LDA gives Hf₃Se₂ in I4/mmm, No. 139 a second-order elastic constant C33 of 69.36 GPa, a second-order elastic constant C44 of 46.60 GPa and a ν (Hill average) of 0.217.

HSE06 gives Pd₅LaP in P4/mmm, No. 123 a second-order elastic constant C33 of 203.8 GPa, a second-order elastic constant C44 of 12.39 GPa, a ν (Hill average) of 0.404, a longitudinal wave velocity of the polycrystalline aggregate of 4.196 km/s, an isotropic aggregate VS of 1.682 km/s and a θD from elastic constants of 220.3 K.